{"compound": "V_O–NH complex near the HfO2/Si(001) interface", "system": "0.3 Å into amorphous HfO2 from interface 1, the upper Si(001) face against HfO2", "method": "DFT-r2SCAN", "remark": "one site in one model; the defect moves or rebonds away from this site; a nearby site is lower; the passivant doesn't stay bonded at the defect; includes a wider rearrangement of the stack; its depth differs with its charge; not checked against measurements", "NH binding energy (positive = bound), free-radical reference, Fermi level at the top of the Si valence band [eV]": 6.74}